* Al<sub>4</sub>GaInN<sub>6</sub> [P3m1], under biaxial strain of +2.4% in the (11-20) plane: LDA computed band gap 1.19 eV
* Ba<sub>3</sub>Bi<sub>10</sub>Hf<sub>3</sub>Mg<sub>2</sub> [Amm2]: r2SCAN+rVV10 computed band gap 0.00 eV
* MoSSe, 2D slab: PBE0@PBE computed band gap 2.78 eV
* rhombohedral BiFeO3 [R3c]: LDA computed band gap 0.71 eV
* IIn, 2D slab, strained -0.8% along both in-plane axes: PBE computed band gap 1.99 eV
* As<sub>2</sub>O<sub>6</sub>Sr [P-31m]: PBE computed band gap 3.24 eV
* VWO5 [Pmn21], no spin: PBE computed band gap 0.00 eV
* FeNbSe<sub>4</sub> [Cm], under biaxial strain of +0.5% in the (100) plane: PBE+D3(BJ) computed band gap 0.00 eV